Calculated properties

According to PET-MAD-S 1.6 (machine-learned potential), As₃Se₂S (No. 164) has a K_0 of 72 GPa.
At the r2SCAN meta-GGA level, NbLaO₃ (No. 221) shows a K_0 of 200 GPa.
At the PET-OMat-S (machine-learned potential) level, GaNiV₂N (No. 123) shows a K_0 of 189 GPa.
According to PET-OMAD-S (machine-learned potential), cubic CsSnI3 (Pm-3m) has a K_0 of 14 GPa.